Simulation summary

With r²SCAN, we obtain for the (110) surface of ZrMn4Ga4Al4 in I4/mmm a surface energy of 1.60 J/m2.
With r2SCAN, from the elastic constants, we obtain for rhombohedral HgCdSeS in R3m a longitudinal sound speed of a polycrystal of 3.41 km/s, a shear sound speed of a polycrystal of 1.54 km/s and a Debye temperature from the elastic constants of 169 K.
With r2SCAN+rVV10, we obtain for tetragonal Zr3Te2 in I4/mmm a net moment of 0.00 μB/atom.
Calculations on monoclinic Zn2Sn2Sb3As in C2 with r²SCAN yield a density of 5.61 g/cm³, an energy above competing phases of 11 meV/atom and a cohesive energy of 2.63 eV/atom.